Calculated properties

compound & symmetry & system & functional & remark & result \\
\hline
AlVC2 & P6_3mc & (11-20) slab, d_slab = 4.9 Å & revPBE & - & electron affinity 3.76 eV \\
Hf6ZrTiN8 & Fm-3m & - & WC & - & density of states N(E) averaged over approximately E_F ± 0.4 eV 0.330 states/eV per atom \\
ZrS2 & P6_3mc & free-standing 2D crystal, thickness of 3 layers & r2SCAN+rVV10 & doubtful & electron affinity 5.35 eV \\
ReSTe & F-43m & (001) surface, 15.0 Å film & DFT-PBEsol & - & mean NN distance 2.466 Å; slab thickness d between the centres of the outermost atoms 13.20 Å; separation of the closest pair of atoms 2.274 Å \\
RbLaO2 & R-3m & (11-20) slab, d_slab = 7.5 Å & AM05 & doubtful & calculated E_g 2.80 eV \\
Pd6Si2Ge & P3 & neutral vacant Pd site (4-fold site), 27-atom cell, chemical potentials of the pure elements & DFT-r2SCAN & doubtful: it includes the strain energy of another functional's geometry & formation energy 1.40 eV \\
CaFeCoP2 & I-4m2 & (100) surface, 7.6 Å film & DFT-r2SCAN & doubtful & E_vac − E_F 4.22 eV \\
GeSi2N4 & Pm & S substitutional on N (site 6 of 8), 1-in-16 replacement & DFT-r2SCAN & - & total spin magnetic moment of the cell 1 μ_B; largest single-site spin moment (m_max) 0.249 μ_B \\